tetragonal LiRuBr4 [I-4, No. 82]; r2SCAN meta-GGA; mean atomic volume 32.0 Å^3/atom
monoclinic CdHg2ZnTe4 [Pm, No. 6]; HISS; mean atomic volume 33.0 Å^3/atom
trigonal Pb2CdSe2Te [P-3m1, No. 164]; GGA-PBEsol; mean atomic volume 27.8 Å^3/atom
monoclinic Ga4AlAs2Sb3 [Cm, No. 8]; GGA-PBEsol; mean atomic volume 26.1 Å^3/atom
Nb3W [Fm-3m]; SOGGA; mean atomic volume 16.8 Å^3/atom
LaCu [Cmcm]; r2SCAN meta-GGA; mean atomic volume 24.8 Å^3/atom
trigonal ScGeTe3 [P-31m, No. 162]; r²SCAN+D3(BJ); mean atomic volume 31.1 Å^3/atom
tetragonal La4Ag3Zn [P4/mmm, No. 123]; rev-vdW-DF2; mean atomic volume 26.8 Å^3/atom